formula & system & method & remark & N 1s chemical shift relative to the same atom in the absence of the defect [eV] \\
\hline
O-enriched TiN(001)/monoclinic ZrO₂(010)/TiN(001) heterostructure (O excess of 5.5 nm⁻²) & N atom (bonded to 5 Ti at 2.05 to 2.12 Å; 2.2 Å from the defect's centre; 4.3 Å into the electrode from the electrode's other outer plane) at a Ti vacancy (4.3 Å into the electrode from the electrode's outer plane) in a stack & r2SCAN ΔSCF & atoms' shifts narrowly missed their lab check; one small model of the interface & -0.62 \\